SiGe [P-4m2], +1.5% biaxial strain in the (100) plane by r2SCAN → median energy of the optical transitions 3.882 eV, energy relative to the unstrained cell 5.531 meV/atom, mean in-plane stress, positive in tension 2.843 GPa